First-principles data

DFT (r2SCAN) predicts that ScNpTiO6 (space group P42nm) has a magnetic moment of 0.2 μB per atom.
r²SCAN+U gives BaLaMnNbO6 (space group P1) a magnetic moment of 0.0 μB per atom.
DFT (r2SCAN) predicts that Sr8CoMn2N8 (space group C2/m) has a magnetic moment of 0.1 μB per atom.
r²SCAN+U gives CrMn3O24P6 (space group R3) a magnetic moment of 0.3 μB per atom.